phonons at Γ and the response to a field (r²SCAN+rVV10) predicts that AgCd2GaTe4 (I-42m) (temperature: 300, bands: hse06, carriers: electrons, doping: 19) has a total (electronic + ionic) dielectric constant passed to AMSET of 11.2 and an effective polar optical phonon energy ħω_po of 20 meV.